According to optB88-vdW, La2Ni4AlP3 (lanthanum nickel aluminum phosphide) (space group P-4m2) has a density of states within about 0.4 eV of the Fermi level of 0.582 states/eV per atom. At the HSE06+D3(BJ) level, PtTeSe4 (space group P-1) shows a calculated band gap of 0.0 eV. According to DFT-PBEsol, HfZr5Si3 (hafnium zirconium silicide) (space group Amm2) has a volume of 19 Å³/atom. At the BLYP level, a bismuth atom occupying a tellurium lattice site (BiTe) in CdHg2SeTe2 (space group I-4m2) (site fraction 1/10) shows a calculated gap between filled and empty levels of 0.000 eV.